DFT results

1. K$_{2}$NiF$_{2}$Br$_{2}$ (No. 12): HSE (remark: without LO-TO splitting) highest zone-center phonon 460 cm-1
2. magnesium scandium oxide (MgSc$_{2}$O$_{4}$) (No. 63): HSE06+BSE binding energy of the lowest direct exciton 0.597 eV, refractive index at 589 nm with excitons 2.037
3. BaPtSn3 (I4mm): LAK density of states within about 0.2 eV of the Fermi level 0.334 states/eV per atom
4. hafnium zirconium rhodium antimonide (HfZrRh$_{2}$Sb$_{2}$) (No. 160): r²SCAN formation energy -1.11 eV/atom
5. rubidium vanadium manganese fluoride (Rb$_{2}$VMnF$_{6}$) (No. 225): LDA largest spin moment on one atom 4.781 μB
6. V2CuAl (P4/mmm): PET-OMat-S (machine-learned potential) lowest optical phonon at the zone centre (negative if imaginary) 176.7 cm⁻¹
7. TiMnAl2 (P4/mmm): HSE (remark: doubtful) volume 15.7 Å³/atom
8. Li$_{5}$PS (No. 123), +1.6% strain applied along the [001] axis: HSE calculated smallest direct gap 2.904 eV
9. LaIr$_{2}$GeSi (No. 107): PET-OMat-S (machine-learned potential) bulk modulus 133 GPa
10. intermetallic YTiCu (No. 129): MACE-MPA-0 (machine-learned potential) volume 20.9 Å³/atom
11. Ga$_{3}$Al$_{2}$As$_{4}$Sb (No. 160): PET-OMat-S+D3(BJ) (machine-learned potential) bulk modulus 63 GPa
12. MgZn$_{5}$S$_{4}$Se$_{2}$ (No. 156), biaxially strained by -1% in the (0001) plane: MACE-MPA-0 (machine-learned potential) energy relative to the unstrained cell 1.719 meV/atom, mean in-plane stress, positive in tension -1.276 GPa
13. intermetallic CoRh$_{2}$Ni (No. 119), in the CoRh$_{2}$Pt lattice: AM05 magnetic moment 0.91 μB/atom
14. intermetallic MgLa$_{2}$Y (No. 99), biaxially strained by +0.8% in the (001) plane: SOGGA lowest optical phonon at the zone centre (negative if imaginary) 67.10 cm⁻¹
15. cesium cobalt chloride (Cs$_{2}$CoCl$_{6}$) (No. 225): HSE (remark: doubtful: the cells may be in different spin or electronic states, so their differences needn't come from the stated change) calculated band gap 0.00 eV
16. yttrium bromide (YBr$_{3}$) (No. 148): HSE06+D3(BJ) volume 33.0 Å³/atom